monoclinic AlCdS2Cl (P2/m) by DFT (PBE) → harmonic mean of the directional hole effective masses 0.862 m_0
tetragonal TiZr2Ba3O9 (P4/mmm) by r2SCAN meta-GGA (remark: doubtful) → harmonic mean of the directional hole effective masses 1.369 m_0